Relaxed structures from a DFT study of these cases:
- H2 adsorbed on hydroxylated monoclinic ZrO2(-111), with 4.5 bridging OH per nm², carrying the product of O-H* + MoCp2H2 → O-MoH2(C5H5)* + CpH
- the reaction MoH2(C5H5)* + H2 → MoH3* + CpH on hydroxylated monoclinic ZrO2(-111), with 4.5 bridging OH per nm², carrying the product of O-H* + MoCp2H2 → O-MoH2(C5H5)* + CpH
- the reaction MoH2(C5H5)* + H2 → MoH3(C5H5)* + H* (with that H on an atom that held the fragment) on hydroxylated monoclinic ZrO2(-111), with 4.5 bridging OH per nm², carrying the product of O-H* + MoCp2H2 → O-MoH2(C5H5)* + CpH

They can include metastable forms and reference structures, such as a clean host or a free molecule. Learned potentials proposed many of the starting structures, and made any amorphous part.

A slab (H14MoO78Zr36), relaxed in r2SCAN+rVV10 with the first 45 atoms held:
129
Lattice="11.9703 0 0 -4.9808 11.1149 0 0 0 30" pbc="T T F"
H 0.136 2.003 6.001
H 6.455 5.707 6.001
H 0.808 9.414 6
H 7.439 2.71 6.131
H 1.79 6.416 6.131
H -3.862 10.115 6.135
O -0.314 2.757 6.399
O 6.005 6.461 6.4
O 0.357 10.167 6.4
O 7.946 3.331 6.665
O 2.297 7.037 6.664
O -3.355 10.739 6.665
O 10.665 0.424 7.316
O 5.014 4.129 7.315
O -0.636 7.834 7.316
O 4.15 0.677 7.63
O 8.146 0.699 7.563
Zr 9.684 2.355 7.648
O -1.501 4.382 7.631
O 2.496 4.404 7.561
Zr 4.033 6.059 7.648
O -3.154 8.109 7.562
O 4.819 8.087 7.63
Zr -1.617 9.764 7.648
Zr 3.741 2.632 8.046
Zr -1.91 6.337 8.046
Zr 4.411 10.042 8.046
Zr 6.226 0.108 8.101
Zr 0.575 3.813 8.1
Zr 6.894 7.518 8.101
O 1.75 2.014 8.175
O 8.07 5.719 8.178
O 2.42 9.424 8.178
Zr 0.501 0.4 8.405
Zr 6.821 4.106 8.405
Zr 1.17 7.811 8.405
O 5.89 2.14 8.743
O 0.24 5.845 8.743
O 6.559 9.55 8.743
O -0.659 2.231 9.026
O 5.661 5.936 9.027
O 0.01 9.641 9.027
O 8.57 3.07 9.241
O 2.919 6.775 9.241
O -2.731 10.48 9.24
O 3.799 3.025 9.987
O -1.855 6.717 9.985
O 4.465 10.41 9.992
O 6.684 0.188 10.321
O 1.041 3.9 10.318
O 7.348 7.607 10.311
O 0.243 0.314 10.547
O 6.559 4.016 10.545
O 0.917 7.726 10.545
Zr -0.096 5.733 10.838
Zr 6.23 9.441 10.848
Zr 5.558 2.031 10.855
O 4.246 0.463 11.013
O -1.398 4.167 11.023
O 4.909 7.875 11.046
Zr -0.278 2.338 11.173
Zr 6.051 6.036 11.156
Zr 0.387 9.748 11.171
Zr 8.622 3.545 11.255
Zr 2.967 7.262 11.274
Zr -2.681 10.968 11.261
O 9.743 1.716 11.41
O -1.565 9.141 11.408
O 4.093 5.444 11.452
Zr 8.422 0.152 11.589
Zr 2.789 3.856 11.592
Zr -2.879 7.572 11.582
O 1.782 1.88 11.89
O 8.132 5.565 11.858
O 2.441 9.276 11.905
O 7.306 1.988 12.103
O 1.637 5.698 12.111
O -4 9.404 12.112
O 4.528 2.873 12.444
O -1.09 6.638 12.43
O 5.216 10.293 12.454
O 6.192 6.56 13.14
O -0.241 2.787 13.196
O 0.434 10.22 13.203
O 8.997 3.655 13.391
O -2.314 11.065 13.394
O 3.242 7.378 13.486
O 8.088 0.048 13.687
O 2.457 3.762 13.714
O -3.201 7.452 13.686
Zr 1.51 1.782 14.032
Zr 7.853 5.454 14.007
Zr 2.166 9.206 14.065
O 6.582 3.858 14.201
O 0.271 0.183 14.293
Zr 7.745 2.07 14.33
Zr 1.994 5.755 14.298
Zr -3.51 9.506 14.327
Zr 4.61 3.227 14.423
Zr -1.101 6.959 14.379
Zr 5.262 10.698 14.391
O 0.924 7.564 14.482
O 4.257 5.323 14.631
O 0.077 5.146 14.663
Zr 5.08 7.396 14.67
O 5.813 1.473 14.783
O 9.828 1.519 14.797
Zr -1.376 3.536 14.786
O -1.475 8.926 14.803
Zr -0.691 10.963 14.797
O 6.538 8.928 14.851
O 3.308 1.752 15.113
O -2.369 5.478 15.148
O 3.985 9.187 15.106
O 6.617 6.145 15.735
O 0.394 2.612 15.758
O 1.029 10.027 15.774
O 8.612 3.133 16.014
O -2.626 10.554 16.038
H 0.912 3.213 16.307
H 0.853 9.325 16.409
H 1.913 0.19 16.451
H 8.14 3.851 16.451
O 2.369 5.666 16.497
H 7.027 6.581 16.489
H 4.782 3.957 16.609
Mo 4.13 5.602 16.621
H 4.732 7.094 17.214
H 4.995 5.311 18.076

A slab (C5H18MoO78Zr36), relaxed in r2SCAN+rVV10 with the first 45 atoms held:
138
Lattice="11.9703 0 0 -4.9808 11.1149 0 0 0 30" pbc="T T F"
H 0.136 2.003 6.001
H 6.455 5.707 6.001
H 0.808 9.414 6
H 7.439 2.71 6.131
H 1.79 6.416 6.131
H -3.862 10.115 6.135
O -0.314 2.757 6.399
O 6.005 6.461 6.4
O 0.357 10.167 6.4
O 7.946 3.331 6.665
O 2.297 7.037 6.664
O -3.355 10.739 6.665
O 10.665 0.424 7.316
O 5.014 4.129 7.315
O -0.636 7.834 7.316
O 4.15 0.677 7.63
O 8.146 0.699 7.563
Zr 9.684 2.355 7.648
O -1.501 4.382 7.631
O 2.496 4.404 7.561
Zr 4.033 6.059 7.648
O -3.154 8.109 7.562
O 4.819 8.087 7.63
Zr -1.617 9.764 7.648
Zr 3.741 2.632 8.046
Zr -1.91 6.337 8.046
Zr 4.411 10.042 8.046
Zr 6.226 0.108 8.101
Zr 0.575 3.813 8.1
Zr 6.894 7.518 8.101
O 1.75 2.014 8.175
O 8.07 5.719 8.178
O 2.42 9.424 8.178
Zr 0.501 0.4 8.405
Zr 6.821 4.106 8.405
Zr 1.17 7.811 8.405
O 5.89 2.14 8.743
O 0.24 5.845 8.743
O 6.559 9.55 8.743
O -0.659 2.231 9.026
O 5.661 5.936 9.027
O 0.01 9.641 9.027
O 8.57 3.07 9.241
O 2.919 6.775 9.241
O -2.731 10.48 9.24
O 3.802 3.015 9.991
O -1.849 6.743 9.969
O 4.463 10.418 9.993
O 6.69 0.187 10.326
O 1.034 3.892 10.307
O 7.343 7.613 10.309
O 0.247 0.324 10.543
O 6.557 4.014 10.545
O 0.916 7.73 10.551
Zr 5.565 2.027 10.849
Zr -0.091 5.734 10.833
Zr 6.225 9.448 10.843
O 4.249 0.465 11.007
O -1.408 4.165 10.994
O 4.914 7.876 11.037
Zr -0.285 2.342 11.166
Zr 6.038 6.044 11.161
Zr 0.396 9.745 11.189
Zr 8.62 3.551 11.251
Zr 2.966 7.259 11.296
Zr -2.676 10.979 11.257
O 9.739 1.722 11.418
O 4.098 5.432 11.438
O -1.552 9.145 11.44
Zr 8.42 0.15 11.601
Zr 2.777 3.87 11.577
Zr -2.884 7.581 11.553
O 8.103 5.582 11.848
O 1.782 1.89 11.894
O 2.459 9.273 11.922
O 7.301 1.989 12.121
O 1.638 5.686 12.083
O -3.998 9.425 12.1
O -1.169 6.56 12.394
O 5.225 10.311 12.447
O 4.552 2.884 12.453
O -0.225 2.842 13.188
O 6.115 6.525 13.189
O 0.468 10.297 13.203
O 8.985 3.653 13.386
O -2.299 11.086 13.395
O 3.351 7.324 13.467
O 8.099 0.046 13.706
O 2.512 3.803 13.691
O -3.203 7.481 13.659
Zr 1.517 1.811 14.028
Zr 7.859 5.478 13.988
O 0.852 7.603 14.054
Zr 2.206 9.152 14.082
O 0.283 0.212 14.291
Zr 7.755 2.079 14.329
O 6.577 3.889 14.268
Zr 1.969 5.785 14.339
Zr -1.113 6.989 14.318
Zr -3.5 9.527 14.31
Zr 4.598 3.267 14.391
Zr 5.271 10.704 14.382
O 0.073 5.215 14.739
O 5.815 1.521 14.843
O 9.835 1.533 14.807
Zr -1.375 3.554 14.781
Zr 5.101 7.355 14.793
O -1.475 8.942 14.808
O 6.548 8.933 14.841
Zr -0.663 10.972 14.773
O 4.278 5.303 15.03
O 3.323 1.781 15.11
O -2.361 5.481 15.116
O 4.041 9.185 15.102
O 0.416 2.663 15.75
O 6.864 6.311 15.709
O 1.047 9.972 15.752
O 8.633 3.159 16.028
O 2.496 6.956 16.019
O -2.637 10.571 16.039
H 0.963 3.369 16.138
H 2.174 4.685 16.232
H 7.391 6.9 16.255
H 1.876 0.209 16.419
H 8.204 3.947 16.382
H 0.935 9.314 16.446
Mo 3.537 5.694 16.901
H 4.624 7.145 16.909
H 5.802 3.414 17.018
H 3.266 2.7 17.497
C 5.101 3.943 17.654
C 3.758 3.578 17.887
H 6.283 5.716 18.244
C 5.36 5.165 18.294
C 3.173 4.567 18.756
C 4.18 5.562 19.013
H 2.183 4.522 19.181
H 4.1 6.412 19.672
